crystal  symmetry  case  theory  only stable charge [e]
InAl3As4  P-43m  Sc on In's site, an ordered alloy  HSE06  0.00